First-principles data

Crystal, Symmetry, Functional, Result
Ag2ZnF4, I4/mmm, HSE06, calculated band gap 2.99 eV
Li2ZnUO4, Cm, r2SCAN+U, calculated band gap 1.11 eV
LaCoSi2, Cmcm, isotropic Eliashberg theory in PBEsol, superconducting temperature by isotropic Eliashberg theory 1.6 K
cubic zinc peroxide, -, r²SCAN, static dielectric constant 9.9
MnSiP, C2/m, r²SCAN, density 5.22 g/cm³; energy above competing phases 77 meV/atom; cohesive energy 4.05 eV/atom
Na2TiO3, C2/m, r²SCAN, calculated least direct gap 3.63 eV
Cs6TlPb8, R-3, r2SCAN+rVV10, volume 48.4 Å³ per atom
Tl2SeO3 (thallium(I) selenite), P-3, HSE06, calculated band gap 3.11 eV